bare Ir(111), ordered monolayer of the alkyne C20H38 (R-C≡CH → RCC* + ½ H2, R = octadecyl), 4.49 molecules per nm², 2 per cell
functional: rev-vdW-DF2
remark: not checked against measurements
work function of the uncoated surface: 5.79 eV

bare Al(111) substrate, ordered monolayer of the carboxylic acid C12H24O3 (R-COOH → RCOO* + ½ H2, R = 11-hydroxyundecyl), 4.84 molecules/nm², 1 per cell
functional: optB88-vdW on rev-vdW-DF2 geometries
remark: not checked against measurements; noisy by about 0.05 eV
work function of the uncoated surface: 4.26 eV

bare Cu(100) substrate, ordered monolayer of the alkyne C12H5F17 (R-C≡CH → RCC* + ½ H2, R = 1H,1H,2H,2H-perfluorodecyl), 2.25 molecules/nm², 1 per cell
functional: optB88-vdW on rev-vdW-DF2 geometries
remark: not checked against measurements; noisy by about 0.05 eV
work function of the uncoated surface: 4.85 eV